Calculated properties

HSE06 predicts that NaCaClBr$_2$ (100) (Cmcm) (6.2 Å film) has a calculated energy gap of 4.78 eV.
HSE06 predicts that the neutral Cu$_\text{i}$ defect in Sc$_5$Cu$_2$ (C2/c) (28-atom cell, Cu-rich) (remark: doubtful: it includes the strain energy of another functional's geometry) has an E$_{form}$ of 0.17 eV.
r²SCAN predicts that Ba2YAg3Bi4 (P-4m2) has a lattice parameter a of 5.027 Å and a unit-cell parameter c of 12.38 Å.
vdW-DF3-opt2 predicts that CaIrP (P213) (remark: doubtful: it includes the strain energy of another functional's geometry) has an E$_f$ of -1.00 eV atom⁻¹.